DFT results

formula; space group; system; method; ¹⁷O quadrupole coupling constant [MHz]; spin density integrated over the atom's Voronoi cell [electrons]
alpha-quartz SiO2; P3221, no. 154; carbon-nitrogen pair (C_Si–N_O), charge 0, spin 1/2, about C1 symmetry, nucleus: O with 1 C at 1.39 Å and 1 Si at 1.64 Å, 2.26 Å from the atom with the most spin; r2SCAN on HSE06 geometries; -10.0; 0.060
m-HfO2; -; oxygen-oxygen pair (O_i–O_i), charge +1, spin 1/2, about C1 symmetry, nucleus: O with 1 O at 1.46 Å and 3 Hf at 2.17 to 2.29 Å, part of the defect, 4.71 Å from the atom with the most spin; r2SCAN on HSE06 geometries; -17.7; 0.000